## bare Ru(0001) vs. a-HfO2 (6.7 OH/nm²), initial uptake of tetrakis(tert-butoxo)hafnium after the inhibitor (dimethylamino)trimethylsilane (100 Pa; a full layer wherever it stays), gas-phase precursor at a pressure of 10 Pa
transition-state theory on rev-vdW-DF2//r2SCAN+rVV10 (no better than guessing on published processes) results
remark: this method missed its lab check on sticking probabilities; first steps on ideal surfaces, not a film's selectivity; one patch of a glass that a learned potential made; this approach missed its lab check on selectivity; uptake on HfO2 is rough; uptake on Ru(0001) may be too high
log10 of the ratio of the uptake rate on Ru(0001) to that on HfO2 at 150 °C: 3.5
log10 of the ratio of the uptake rate on Ru(0001) to that on HfO2 at 250 °C: 3.3